Computed values

formula; symmetry; theory; DOS within ~0.4 eV of EF [states/eV per atom]
RuCo5Al6; P4/mmm; GGA-PBEsol; 0.450